Simulation summary

Formula; Space group; Theory; Result
Fe3Y4B6; C2/m; r2SCAN; "average QTAIM atomic volume of Y 16.9 Å^3; average QTAIM atomic volume of Fe 19.9 Å^3; average QTAIM atomic volume of B 9.0 Å^3"
PtSc2Si2; Immm; r2SCAN; "average QTAIM atomic volume of Sc 11.4 Å^3; average QTAIM atomic volume of Pt 25.9 Å^3; average QTAIM atomic volume of Si 18.3 Å^3"